Computed values

rutile TiO2 [P42/mnm], -2% uniaxial strain along [100]; Buckingham (force field); E_strained − E_unstrained: 1.929 meV per atom; applied uniaxial stress (σ > 0 for tension): -2.998 GPa
PtPd2NiSi4 [Pm], +3% uniaxial strain along [010]; PET-OMAD-S (machine-learned potential); E_strained − E_unstrained: 3.443 meV per atom; applied uniaxial stress (σ > 0 for tension): 2.701 GPa